DFT (r2SCAN) gives the V_Ni–O complex in NiSi2 in #225 (O in 2-fold Si coordination) (remark: not checked against measurements) a binding energy of interstitial oxygen to the vacancy excluding ZPE (positive for attraction) of 1.10 eV and an E_bind(O_i–vacancy) incl. ZPE (attraction positive) of 1.11 eV.
DFT (r2SCAN) predicts that the V_B–O complex in B2Zr in #191 (O in 1-fold B coordination) (remark: not checked against measurements) has a binding energy of interstitial oxygen to the vacancy excluding ZPE (positive for attraction) of 3.09 eV and an E_bind(O_i–vacancy) incl. ZPE (attraction positive) of 3.12 eV.
RPBE on rescaled r2SCAN geometries predicts that the V_Ti–O complex in CTi in #225 (O coordinated by 5 Ti and 2 C, host C displaced from the lattice sites) (remark: not checked against measurements; the lone vacancy reconstructs, with host C displaced off the lattice sites) has a binding energy of interstitial oxygen to the vacancy excluding ZPE (positive for attraction) of 3.37 eV and an E_b(O–vacancy) for interstitial O (positive = bound, incl. r²SCAN ZPE) of 3.37 eV.